orthorhombic Hf0.5Zr0.5O2 between TiN(111) electrodes, Zr atom (bonded to 3 N at 2.21 to 2.26 Å and 1 O at 2.35 Å; 0.2 Å from the defect's centre; in the electrode's outer plane that the polarization points towards) at a Ti vacancy (in the electrode's outer plane that the polarization points towards) in a stack by r2SCAN ΔSCF (remark: atoms' shifts narrowly missed their lab check; one small model of the interface; atoms move off their sites; the stack's own moments are left out; the oxide's binding energies are probably too high) → Zr 3d chemical shift with respect to ZrF4 vapour (solid's binding energy from the Fermi level, vapour's from the vacuum level) -11.65 eV
orthorhombic Hf0.5Zr0.5O2 between W(001) electrodes with 6.0 more O per nm², Zr atom (bonded to 7 O at 2.05 to 2.49 Å; 2.3 Å from the defect's centre; 3.0 Å into the orthorhombic Hf0.5Zr0.5O2 from the electrode's outer plane that the polarization points towards) at an O vacancy (2.1 Å into the orthorhombic Hf0.5Zr0.5O2 from the electrode's outer plane that the polarization points towards) in a stack by PBEsol ΔSCF on r2SCAN geometries (remark: atoms' shifts narrowly missed their lab check; one small model of the interface; the stack has a lower, rebuilt form; a final state screened by an electron from the metal, up to 1 eV under the poorly screened one; the oxide's binding energies are probably too high) → Zr 3d chemical shift with respect to ZrF4 vapour (solid's binding energy from the Fermi level, vapour's from the vacuum level) -9.50 eV